[PBEsol on HSE06 geometries] wurtzite aluminum nitride (space group No. 186), Ga(Al)–Zn(Al) center, charge 0, spin 1/2, about Cs symmetry, nucleus: Al with 4 N at 1.89 to 1.90 Å, 2.89 Å from the atom with the most spin: ²⁷Al nuclear quadrupole coupling constant (NQCC) = 1.62 MHz, integrated spin magnetization in the atom's Voronoi volume = -0.001 electrons